Computed values

Within r2SCAN molecular dynamics, the recoil ejection of Zn(SH) from the surface of zinc-blende ZnS(110), with one H2S for each top Zn, a third of them split into SH and H (kick along the outward normal to the group Zn(SH) as a whole, which has 3 Zn-S bonds to the surface and whose Zn lies 2.71 Å below the highest atom, 1.22 nm² cell at 0 K, one trajectory after a recoil of 10.83 eV) is found to have a restoring force on Zn(SH) at 12.85 fs of 1.49 eV/Å, a restoring force on Zn(SH) at 22.99 fs of 2.19 eV/Å, a restoring force on Zn(SH) at 35.73 fs of 2.35 eV/Å, a restoring force on Zn(SH) at 48.92 fs of 2.25 eV/Å, a restoring force on Zn(SH) at 62.12 fs of 2.33 eV/Å and a restoring force on Zn(SH) at 77.52 fs of 2.12 eV/Å.